First-principles data

crystal & system & functional & remark & result \\
\hline
β-Si3N4(0001) with 6.0 NH2 and 6.0 NH per nm² & etch step (*N)2(*NH)SiH + HF(g) → (*N)2(*NH)SiF + H2(g) (HF replacing H), 1.50 nm² cell & transition-state theory on HSE06-D3(BJ)//r2SCAN+rVV10 with a CCSD(T) cluster correction & r2SCAN+rVV10 missed its lab check on barriers & log10 of the forward rate constant (s⁻¹) at 25 °C, starting from the adsorbed reactant -21.1; log10 of the forward rate constant (s⁻¹) at 250 °C, starting from the adsorbed reactant -6.4; log10 of the forward rate constant (s⁻¹) at 600 °C, starting from the adsorbed reactant 1.4 \\
AlN(0001), with three F for every four top Al atoms & ligand transfer F* + BCl3 → Cl* + BFCl2, which hands Cl to a top Al atom (originally bonded to 3 N and 3 F), 1.33 nm² cell & transition-state theory on HSE06-D3(BJ)//r2SCAN+rVV10 & r2SCAN+rVV10 missed its lab check on barriers; a higher saddle may lie on the way; the polar slab has an unscreened field; the products lie above the transition state & base-10 logarithm of the forward rate constant in s⁻¹ at 150 °C, with the adsorbed state as the initial state 6.1; base-10 logarithm of the forward rate constant in s⁻¹ at 250 °C, with the adsorbed state as the initial state 7.5; base-10 logarithm of the forward rate constant in s⁻¹ at 350 °C, with the adsorbed state as the initial state 8.4 \\
fluorinated (10$\bar{1}$0) facet of wurtzite-phase ZnO carrying 11.9 F per square nanometre & ligand transfer F* + Sn(CH3)4 → CH3* + SnF(CH3)3, which hands CH3 to a top Zn atom (originally bonded to 4 F and 1 O), 1.34 nm² cell & transition-state theory on r2SCAN+rVV10 & this method missed its lab check on barriers; the products lie above the transition state; the surface is metastable, as it has a lower form & base-10 logarithm of the forward rate constant in s⁻¹ at 150 °C, with the adsorbed state as the initial state 4.1; base-10 logarithm of the forward rate constant in s⁻¹ at 250 °C, with the adsorbed state as the initial state 5.7; base-10 logarithm of the forward rate constant in s⁻¹ at 350 °C, with the adsorbed state as the initial state 6.8 \\
(111) surface of silicon with one F atop every top-layer Si atom & etch step (*Si)SiF3 + Br(g) → *Si• + SiBrF3(g) (Br• breaking the last Si-Si back bond; once the site has reacted with 2 F2), 1.15 nm² cell & transition-state theory on HSE06-D3(BJ)//r2SCAN+rVV10 with a ωB97M-V cluster correction & r2SCAN+rVV10 missed its lab check on barriers; an adsorbed atom starts beneath the surface; its electronic state is in doubt; semilocal DFT tends to lower or remove radicals' barriers & base-10 logarithm of the forward rate constant in s⁻¹ at 25 °C, with the adsorbed state as the initial state 3.7 \\
α-cristobalite SiO$_2$(101) at a hydroxyl coverage of 4.9 nm⁻² (one OH per silanol Si) & reaction O-B(OEt)2* + H2O → O-B(OH)(OEt)* + EtOH (co-reactant's ligand exchange; following O-H* + B(OEt)3 → O-B(OEt)2* + EtOH; the grafted B is bonded to one O of the surface), 1.63 nm² cell & transition-state theory on rev-vdW-DF2//r2SCAN+rVV10 & r2SCAN+rVV10 missed its lab check on barriers; the products lie above the transition state & log_10 k(300 °C) for barrier crossing by the adsorbed reactant (k in s⁻¹) 6.9; log_10 k(400 °C) for barrier crossing by the adsorbed reactant (k in s⁻¹) 7.6 \\
Si0.5Ge0.5(100)-(2×1), with one H on each dimer atom & etch step (*Ge)(*Si)(*SiH)GeF + HF(g) + H2O(g) → (*Si)(*SiH)GeF2 + *GeH + H2O(g) (HF breaking the Ge-Ge back bond, with H2O as the proton's relay), at the Ge that starts bonded to F at 1.77, Si at 2.40, Si at 2.47 and Ge at 2.44 Å, whose 2.44 Å bond breaks, 1.22 nm² cell & transition-state theory on RPBE//r2SCAN+rVV10 & r2SCAN+rVV10 missed its lab check on barriers; one random arrangement of the alloy & log10 of the forward rate constant (s⁻¹) at 25 °C, starting from the adsorbed reactant -17.0; log10 of the forward rate constant (s⁻¹) at 250 °C, starting from the adsorbed reactant -4.9; log10 of the forward rate constant (s⁻¹) at 600 °C, starting from the adsorbed reactant 1.6 \\
SnF$_4$(001) & ligand transfer F* + AlCl(CH3)2 → Cl* + AlF(CH3)2, which hands Cl to a top Sn atom (originally bonded to 6 F), 1.65 nm² cell & transition-state theory on HSE06-D3(BJ)//r2SCAN+rVV10 & r2SCAN+rVV10 missed its lab check on barriers; a higher saddle may lie on the way; the products lie above the transition state & base-10 logarithm of the forward rate constant in s⁻¹ at 150 °C, with the adsorbed state as the initial state 8.6; base-10 logarithm of the forward rate constant in s⁻¹ at 250 °C, with the adsorbed state as the initial state 9.3; base-10 logarithm of the forward rate constant in s⁻¹ at 350 °C, with the adsorbed state as the initial state 9.8 \\
GaN(0001):F (3 F per 4 top Ga) & ligand transfer F* + SiCl2(CH3)2 → Cl* + SiFCl(CH3)2, which hands Cl to a top Ga atom (originally bonded to 3 N and 3 F), 1.40 nm² cell & transition-state theory on r2SCAN+rVV10 & this method missed its lab check on barriers; a higher saddle may lie on the way; other bonds change too; the polar slab has an unscreened field; the products lie above the transition state & base-10 logarithm of the forward rate constant in s⁻¹ at 150 °C, with the adsorbed state as the initial state 7.7; base-10 logarithm of the forward rate constant in s⁻¹ at 250 °C, with the adsorbed state as the initial state 8.7; base-10 logarithm of the forward rate constant in s⁻¹ at 350 °C, with the adsorbed state as the initial state 9.3 \\
amorphous Si2N2O with 1.7 NH2, 3.4 OH and 3.4 NH per nm² & etch step (*NH)2(*O)SiF + HF(g) + NH3(g) → (*NH)2SiF2 + *OH + NH3(g) (HF breaking the Si-O back bond, with NH3 as the proton's relay), at the Si that starts bonded to F at 1.59, O at 1.64, N at 1.69 and N at 1.71 Å, whose 1.64 Å bond breaks, 1.18 nm² cell & transition-state theory on RPBE//r2SCAN+rVV10 & r2SCAN+rVV10 missed its lab check on barriers; a proton is already shared or passed in the adsorbed state; its edge-sharing tetrahedra may be unusually reactive; one patch of a glass that a learned potential made; one site of one small amorphous model; the surface is metastable, as it has a lower form & log10 of the forward rate constant (s⁻¹) at 25 °C, starting from the adsorbed reactant -15.1; log10 of the forward rate constant (s⁻¹) at 250 °C, starting from the adsorbed reactant -3.5; log10 of the forward rate constant (s⁻¹) at 600 °C, starting from the adsorbed reactant 2.5 \\
hydroxylated α-Al$_2$O$_3$ (0001) with a bridging OH density of 15.3 nm⁻² & reaction O-H* + GeF4 → O-GeF3* + HF (first ligand exchange), 1.37 nm² cell & transition-state theory on r2SCAN+rVV10 & this method missed its lab check on barriers; the products lie above the transition state & log10 k (s⁻¹) from an intermediate, T = 100 °C 6.2; log10 k (s⁻¹) from an intermediate, T = 200 °C 7.6; log10 k (s⁻¹) from an intermediate, T = 300 °C 8.6; log10 k (s⁻¹) from an intermediate, T = 400 °C 9.2 \\
bare Ir(111) facet & reaction NH2* → NH* + H* (ligand's decomposition on a metal; following NH3 → NH2* + H), 1.02 nm² cell & transition-state theory on RPBE//r2SCAN+rVV10 & not checked against measurements & common logarithm of the reaction rate constant over the barrier (s⁻¹) at T = 100 °C -0.7; common logarithm of the reaction rate constant over the barrier (s⁻¹) at T = 200 °C 2.3; common logarithm of the reaction rate constant over the barrier (s⁻¹) at T = 300 °C 4.2; common logarithm of the reaction rate constant over the barrier (s⁻¹) at T = 400 °C 5.6 \\
hydroxylated rutile SnO$_2$(110) with 4.7 on-top OH and 4.7 bridging OH per square nanometre & reaction O-H* + O-GaEt2* → (O)2GaEt* + C2H6 (later ligand exchange; following O-H* + GaEt3 → O-GaEt2* + C2H6; the grafted Ga is bonded to one O and one OH of the surface), 1.29 nm² cell & transition-state theory on rev-vdW-DF2//r2SCAN+rVV10 & r2SCAN+rVV10 missed its lab check on barriers; a lower path may exist; other bonds change too; sensitive to the slab's thickness & common logarithm of the reaction rate constant over the barrier (s⁻¹) at T = 100 °C -2.3; common logarithm of the reaction rate constant over the barrier (s⁻¹) at T = 200 °C 0.8; common logarithm of the reaction rate constant over the barrier (s⁻¹) at T = 300 °C 2.7; common logarithm of the reaction rate constant over the barrier (s⁻¹) at T = 400 °C 4.1 \\
clean (110)-oriented InAs surface & reaction Sb (adatom) + As (top layer) → Sb (top layer) + As (adatom) (an adatom's exchange into the top layer), 1.57 nm² cell & transition-state theory on HSE06-D3(BJ)//r2SCAN+rVV10 & not checked against measurements & common logarithm of the reaction rate constant over the barrier (s⁻¹) at T = 400 °C 6.7; common logarithm of the reaction rate constant over the barrier (s⁻¹) at T = 550 °C 7.8; common logarithm of the reaction rate constant over the barrier (s⁻¹) at T = 700 °C 8.5 \\
hydrogen-covered InN(000$\bar{1}$) & reaction GaH(g) + H* → GaH2* (insertion in a surface bond) at a surface N atom, H on three top atoms in four, 1.30 nm² cell & transition-state theory on HSE06-D3(BJ)//r2SCAN+rVV10 & not checked against measurements & base-10 logarithm of the rate constant (s⁻¹) at 400 °C, with the adsorbed state as the initial state 3.2; base-10 logarithm of the rate constant (s⁻¹) at 550 °C, with the adsorbed state as the initial state 5.0; base-10 logarithm of the rate constant (s⁻¹) at 700 °C, with the adsorbed state as the initial state 6.2 \\
bare TiN(100) surface & reaction AlMe2* → AlMe* + Me* (further dissociation; following AlMe3 → AlMe2* + Me*; the grafted Al is bonded to one N of the surface), 1.16 nm² cell & transition-state theory on rev-vdW-DF2//r2SCAN+rVV10 & not checked against measurements; its electronic state is in doubt; the saddle may be that of another motion & common logarithm of the reaction rate constant over the barrier (s⁻¹) at T = 100 °C -3.9; common logarithm of the reaction rate constant over the barrier (s⁻¹) at T = 200 °C -0.4; common logarithm of the reaction rate constant over the barrier (s⁻¹) at T = 300 °C 1.9; common logarithm of the reaction rate constant over the barrier (s⁻¹) at T = 400 °C 3.5 \\
α-AlF$_3$(11$\bar{2}$0) & ligand transfer F* + AlCl(CH3)2 → CH3* + AlFCl(CH3), which hands CH3 to a top Al atom (originally bonded to 5 F), 1.39 nm² cell & transition-state theory on rev-vdW-DF2//r2SCAN+rVV10 & r2SCAN+rVV10 missed its lab check on barriers; a higher saddle may lie on the way; a lower path may exist; the products lie above the transition state & base-10 logarithm of the forward rate constant in s⁻¹ at 150 °C, with the adsorbed state as the initial state 8.0; base-10 logarithm of the forward rate constant in s⁻¹ at 250 °C, with the adsorbed state as the initial state 9.0; base-10 logarithm of the forward rate constant in s⁻¹ at 350 °C, with the adsorbed state as the initial state 9.6 \\